DFT results

According to DFT (PBEsol), a (100) film of YNi2Zn4 (about 10 Å thick (on the ordered crystal's own axes), with Mg for the outermost Zn) has a work function of 3.66 eV.

At the DFT (PBEsol) level, the (010) surface of TiPt2 (Immm) (7.5 Å film) shows a work function of 4.60 eV.